First-principles data

Si (space group Fd-3m), cleavage through a sheet of In on Si sites in the (111) plane, 1.95 In per nm² or 1 per 4 primitive cells of the plane, neutral cell, cut between atomic planes 2.36 Å apart
functional: PBEsol on rescaled r2SCAN geometries
remark: not checked against measurements
change in unrelaxed cleavage energy per In atom with respect to the pristine crystal: -0.76 eV
σ_max of the rigid traction–separation curve (estimated at the r²SCAN peak position): 20.0 GPa
relative change in peak traction compared with the pure crystal, estimated at the r2SCAN peak opening: -6.5 %

AlN (aluminum nitride) (space group No. 186), cleavage along a (10-10) plane doped with In at Al sites, wurtzite, 1.62 In atoms/nm² (1 per 4 primitive surface cells), charge-neutral supercell, cleaved across an interlayer spacing of 1.79 Å, both faces terminated by Al and N
functional: r2SCAN+rVV10 on r2SCAN geometries
remark: not checked against measurements
change in unrelaxed cleavage energy per In atom with respect to the pristine crystal: -0.90 eV
σ_max of the rigid traction–separation curve (estimated at the r²SCAN peak position): 44.0 GPa
relative change in peak traction compared with the pure crystal, estimated at the r2SCAN peak opening: -2.9 %

Cu (copper) (space group No. 225), cleavage along a (111) plane doped with In at Cu sites, 1 In per 4 primitive in-plane unit cells (planar density 4.52 × 10¹⁴ cm⁻²), electrically neutral cell, fracture plane between layers initially 2.06 Å apart
functional: PBEsol on rescaled r2SCAN geometries
remark: not checked against measurements
change in unrelaxed cleavage energy per In atom with respect to the pristine crystal: -0.86 eV
σ_max of the rigid traction–separation curve (estimated at the r²SCAN peak position): 19.5 GPa
relative change in peak traction compared with the pure crystal, estimated at the r2SCAN peak opening: -17.6 %

Co (cobalt) (space group No. 194), cleavage along a (0001) plane doped with In at Co sites, 1 In per 4 primitive in-plane unit cells (planar density 4.78 × 10¹⁴ cm⁻²), electrically neutral cell, fracture plane between layers initially 1.98 Å apart
functional: r2SCAN+rVV10 on rescaled PBEsol geometries
remark: not checked against measurements
change in unrelaxed cleavage energy per In atom with respect to the pristine crystal: -1.37 eV
σ_max of the rigid traction–separation curve (estimated at the PBEsol peak position): 28.5 GPa
relative change in cohesive strength vs. the pure crystal (estimated at the separation where the PBEsol traction peaks): -22.6 %

Au (space group Fm-3m), cleavage through a sheet of In on Au sites in the (111) plane, 3.39 In per nm² or 1 per 4 primitive cells of the plane, neutral cell, cut between atomic planes 2.38 Å apart
functional: r2SCAN+rVV10 on r2SCAN geometries
remark: not checked against measurements
change in unrelaxed cleavage energy per In atom with respect to the pristine crystal: -0.59 eV
σ_max of the rigid traction–separation curve (estimated at the r²SCAN peak position): 12.6 GPa
relative change in peak traction compared with the pure crystal, estimated at the r2SCAN peak opening: -16.9 %